Ge on Hf's site near the interface of monoclinic HfO2(001) on amorphous SiO2, 0.5 Å into the monoclinic HfO2 from interface 2, at a site bonded to 7 O | HISS (remark: one site in one model; a metastable level in HSE06; includes a wider rearrangement of the stack; the same calculation in HSE06 missed its lab check) | transition level above valence band of monoclinic HfO2 (+1/0) 1.10 eV